We ran PBE0-D3(BJ)//ωB97X-D3(BJ) on gaseous SbO (name: antimony monoxide) (remark: not checked against measurements) and found that its vertical ionization energy is 8.23 eV, its adiabatic ionization energy is 8.19 eV, its vertical electron affinity is 1.51 eV, its adiabatic electron affinity is 1.61 eV and its anion vertical detachment energy is 1.65 eV.
We ran DFT (r2SCAN) on the F-N pair (F_O–N_O) in GaInO4Zn (P2/m) (Ga and Zn ordered in rows, charge 0, C1 symmetry, atom: the defect's F, with 1 Ga and 2 Zn as neighbours) and found that its single-atom (Einstein) wavenumber (stiffest axis, with all other atoms held) is 416 cm-1, its single-atom (Einstein) wavenumber (middle axis, with all other atoms held) is 287 cm-1 and its single-atom (Einstein) wavenumber (softest axis, with all other atoms held) is 251 cm-1.
We ran PBEsol ΔSCF on HSE06 geometries on a Ga atom (bonded to 4 O at 1.79 to 1.88 Å; 1.1 Å into the amorphous InGaZnO4 from the interface) in a stack of a-HfO2/a-InGaZnO4 stack (remark: atoms' shifts narrowly missed their lab check; one small model of the interface) and found that its core-level Ga 2p binding-energy shift (relative to the mean line inside the amorphous InGaZnO4) is -0.17 eV, its initial-state part of the Ga 2p shift (relative to the mean line inside the amorphous InGaZnO4) is -0.18 eV and its final-state (screening) part of the Ga 2p shift (relative to the mean line inside the amorphous InGaZnO4) is 0.01 eV.
We ran CCSD(T)//ωB97X-D3(BJ) on dissociative electron attachment to gas-phase SnBr2I yielding I⁻ and SnBr2 (remark: not checked against measurements) and found that its thermochemical threshold energy at 0 K is -2.16 eV.